| crystal | system | method | remark | charge state stable for all Fermi levels in the Ge band gap [e] |
|---|---|---|---|---|
| an O vacancy near the interface of GeO2 on Ge(111) | 3.6 Å into the amorphous GeO2 from interface 1, at a site bonded to 2 Ge | HSE | one site in one model; shallow levels aren't counted | 0.00 |
| an O vacancy near the interface of HfO2 on Ge(001) | 4.4 Å into the amorphous HfO2 from interface 2, the lower (001) face of Ge against HfO2, at a site bonded to 3 Hf | r²SCAN | one site in one model; shallow levels aren't counted; a lower structure may be missing | 2 |